Computed values

* RhTe2 (Fm-3m): r2SCAN density 8.28 g/cm³, energy above competing phases 353 meV/atom, cohesive energy 3.44 eV/atom, states at Fermi level 0.36 per eV per atom; vs observed: RhTe2 (pyrite, Pa-3): density 8.89 g/cm³ (polycrystal, X-ray density from lattice parameter)
* In5Ni3K (P6/mmm): r2SCAN density 6.05 g/cm³, energy above competing phases 37 meV/atom, cohesive energy 3.18 eV/atom, states at Fermi level 0.32 per eV per atom
* Ho2TiO5 (Pnma): r2SCAN density 7.23 g/cm³, energy above competing phases -17 meV/atom
* AgNa2RbO2 (Pnnm): r2SCAN density 3.98 g/cm³, energy above competing phases 11 meV/atom, cohesive energy 3.01 eV/atom
* Ba3Ge4 (C2/m): r2SCAN density 5.41 g/cm³, cohesive energy 3.74 eV/atom, states at Fermi level 0.304 per eV per atom
* BiCa (Fm-3m): r2SCAN density 5.99 g/cm³, energy above competing phases 268 meV/atom, cohesive energy 2.85 eV/atom, states at Fermi level 1.37 per eV per atom
* Pd3NaTeCl (I4/mmm): r2SCAN+rVV10 density 6.54 g/cm³, cohesive energy 3.83 eV/atom, states at Fermi level 0.554 per eV per atom
* BiLi2Sb (Fm-3m): r2SCAN density 6.43 g/cm³, energy above competing phases 125 meV/atom, cohesive energy 2.37 eV/atom, states at Fermi level 0.32 per eV per atom
* K2Hg2I (P63/mmc): r2SCAN+rVV10 density 5.46 g/cm³, energy above competing phases 93 meV/atom, cohesive energy 1.71 eV/atom, states at Fermi level 0.36 per eV per atom
* RaGeB2O6 (R-3): r2SCAN density 5.68 g/cm³, energy above competing phases 36 meV/atom, cohesive energy 6.01 eV/atom
* Sn2(PO4)Cl (Ama2): r2SCAN density 4.28 g/cm³, energy above competing phases -9 meV/atom, cohesive energy 4.66 eV/atom
* BaTl2Bi2Se2 (R-3m): r2SCAN+rVV10 density 7.76 g/cm³, energy above competing phases 25 meV/atom, cohesive energy 3.33 eV/atom, states at Fermi level 0.01 per eV per atom